Calculated properties

## c-boron nitride, vacant B site, -2 charge state, S = 1/2, near-C3v symmetry
DFT-HSE06 results
net spin on all the B atoms: -0.02 electrons
net spin on all the N atoms: 1.02 electrons